monoclinic CoNiCu₄ (P2/m, #10)
functional: DFT (LDA)
remark: doubtful: it includes the strain energy of another functional's geometry
enthalpy of mixing ΔH_mix from the P3̄m1 end members NiCu₂ and CoCu₂: 13.55 meV per atom